First-principles data

We ran LDA on InSb3Se6 (R3m, #160) and found that its volume is 25.2 Å³ per atom.
When Cd3Hg2S2Te3 (Cm, #8) is calculated with LDA, the volume is 29.1 Å³ per atom.
When LuSi (lutetium silicide) (Cmcm, #63) is calculated with PBEsol (remark: without LO-TO splitting), the highest zone-center phonon is 372 cm⁻¹.
When Li2SiO3 (Cmc21, #36) (-2.4% biaxial strain in the (100) plane, other dimensions held) is calculated with HSE06@PBE, the computed smallest direct gap is 7.989 eV.
When LiYO2 (lithium yttrium oxide) (I41/amd, #141) (on the lattice of LiInO2) is calculated with TPSS, the electron effective mass is 0.69 electron masses.
When AlB2-type BaGa2 (P6/mmm, #191) is calculated with PBEsol, the volume is 27.9 Å³ per atom.
We ran rev-vdW-DF2 on PbSi4C3Ge2 (R3m, #160) and found that its density of states within about 0.2 eV of the Fermi level is 0.181 states/eV per atom.
We ran PBE on InSbO2Se2 (Cmmm, #65) and found that its volume is 20.1 Å³ per atom.